Q: What does r2SCAN+SOC give for a HfSnZr(10-10) slab (P-62m, no. 189) (20.0 Å film)?
A: The electronic density of states near the Fermi level (within about 0.2 eV) is 0.688 states/eV per atom.

Task: estimate the DFT (PBEsol) result for the (110) surface of MgZr2Rh (P4mm) (6.8 Å film).
Answer: electronic density of states near the Fermi level (within about 0.2 eV) 0.906 states/eV per atom

Q: What does r2SCAN+rVV10 give for a Ru2V3(1 1 0) slab (P4/mmm, no. 123) (6.3 Å film) (remark: doubtful)?
A: The electronic density of states near the Fermi level (within about 0.2 eV) is 1.012 states/eV per atom.

Q: What does HSEsol give for the (110) surface of FeIrCo4 (Pmmm) (6.2 Å film) (remark: not the ground state)?
A: The electronic density of states near the Fermi level (within about 0.2 eV) is 0.281 states/eV per atom, the spin polarisation of the electronic states near the Fermi level is -23.61 % and the largest single-site spin moment (m_max) is 3.198 μB.

Task: estimate the HSEsol result for a CrCu8(0 0 1) slab (I4/mmm, no. 139) (5.4 Å film) (remark: doubtful).
Answer: electronic density of states near the Fermi level (within about 0.2 eV) 0.284 states/eV per atom

Q: What does DFT (r2SCAN) give for an Al6CoGe2(10-10) slab (P-62m, no. 189) (23.0 Å film)?
A: The electronic density of states near the Fermi level (within about 0.2 eV) is 0.252 states/eV per atom.

Task: estimate the DFT (PBEsol) result for the (110) surface of InSn2Te4 (I-42d) (3.7 Å film).
Answer: electronic density of states near the Fermi level (within about 0.2 eV) 0.692 states/eV per atom

Q: What does hybrid DFT (HSE06) give for a (100)-cut slab of C2NiSc (about 8 Å thick, with Cu for the outermost Ni)?
A: The electronic density of states near the Fermi level (within about 0.2 eV) is 0.274 states/eV per atom, the spin polarisation of the electronic states near the Fermi level is 16.95 % and the largest single-site spin moment (m_max) is 0.098 μB.